Calculated properties

When single niobium atom on free-standing monolayer 1H-MoS2 with O in place of both S atoms of one column (at the transition state for crossing the sheet) is calculated with r2SCAN+rVV10, the closest Nb–Mo distance is 2.55 Å and the structural deformation energy of the sheet is 7.53 eV.